First-principles data

When a hydroxyl's O at interstitial H (charge +1) in amorphous ternary oxide containing gallium and zinc in a mole ratio of 2 to 1 is calculated with r2SCAN with a full core hole (remark: such values missed their lab check; a learned potential made the glass; some sites include a lasting rearrangement of the glass), the variability (1 SD) of the shift in the intensity-weighted mean energy of the O K-edge absorption across 32 sites is 0.25 eV, the O K-edge XAS centroid shift versus the same atom in the defect-free cell, averaged over 12 sites with 2 Ga neighbours is 0.96 eV, the O K-edge XAS center-of-mass shift vs. the same atom with no defect (avg. of the 10 sites with 1 O–Ga and 1 O–Zn bonds) is 0.87 eV and the O K-edge XAS center-of-mass shift vs. the same atom with no defect (avg. of the 8 sites with 1 O–Ga and 2 O–Zn bonds) is 0.71 eV.

We ran r2SCAN with half a core hole on a hydroxyl's O at interstitial H (charge +1) in amorphous indium gallium zinc oxide with an atomic ratio of In:Ga:Zn = 1:2:1 (remark: such values missed their lab check; a learned potential made the glass; some sites include a lasting rearrangement of the glass) and found that its variability (1 SD) of the shift in the intensity-weighted mean energy of the O K-edge absorption across 32 sites is 0.25 eV, its O K-edge XAS centroid shift versus the same atom in the defect-free cell, averaged over 8 sites with 2 Ga neighbours is 1.34 eV, its O K-edge XAS center-of-mass shift vs. the same atom with no defect (avg. of the 5 sites with 1 O–Ga and 1 O–Zn bonds) is 1.30 eV, its O K-edge XAS center-of-mass shift vs. the same atom with no defect (avg. of the 3 sites with 2 O–In and 1 O–Zn bonds) is 1.28 eV, its O K-edge XAS center-of-mass shift vs. the same atom with no defect (avg. of the 5 sites with 1 O–In and 1 O–Ga bonds) is 1.67 eV and its centroid shift of the O K-edge X-ray absorption, same atom with versus without the defect, mean over 3 sites bonded to 1 In, 1 Ga and 1 Zn is 1.23 eV.

We ran r2SCAN with a full core hole on the O atom (of those within 4 Å) whose 1s level changes most at an O vacancy (charge 0) in amorphous ternary oxide containing indium and gallium in a mole ratio of 1 to 5 (remark: such values missed their lab check; a learned potential made the glass; some sites include a lasting rearrangement of the glass) and found that its variability (1 SD) of the shift in the intensity-weighted mean energy of the O K-edge absorption across 32 sites is 0.26 eV, its O K-edge XAS centroid shift versus the same atom in the defect-free cell, averaged over 4 sites with 2 Ga neighbours is -0.10 eV, its O K-edge XAS centroid shift versus the same atom in the defect-free cell, averaged over 15 sites with 3 Ga neighbours is -0.01 eV and its O K-edge XAS center-of-mass shift vs. the same atom with no defect (avg. of the 11 sites with 1 O–In and 2 O–Ga bonds) is -0.02 eV.